Calculated properties

[MACE-MPA-0 (machine-learned potential)] tetragonal Mg2Ge (I4/mcm): formation energy = -0.11 eV per atom [measured: Mg2Ge (Fm-3m): formation enthalpy -115 kJ/mol]
[DFT-PBEsol] rocksalt LaTe: formation energy = -1.60 eV per atom [measured: formation enthalpy -279.2 kJ/mol (298 K, Knudsen effusion mass spectrometry)]